First-principles data

Crystal	Case	Theory	Remark	Result
clean W(110) surface	surface W atom (bonded to 10 W, and to Si of the adsorbate; level with the adsorbate-free surface's top heavy atom) beside the adsorbed product of the step SiH3* → SiH2* + H* (earlier: SiH4 dissociates at its bond to H), coverage 0.88 per nm²	RPBE ΔSCF on r2SCAN+rVV10 geometries	its lab check passed, but had no case like this; the product may have lower forms	W 4f7/2 core-level binding energy relative to E_F (calibrated against one experimental peak) 31.23 eV; W 4f7/2 BE shift from the substrate signal -0.16 eV
β-gallia	Al on the Ga site complexed with Zr on the Ga site, charge +1, on the Ga site with 6 O at 1.94 to 2.07 Å, atom: Al with 6 O at 1.86 to 2.03 Å, part of the defect	PBEsol ΔSCF on r2SCAN geometries	such values missed their lab check, which had only other elements	Al 2p binding energy minus that of aluminum substituting for gallium in charge state 0 0.44 eV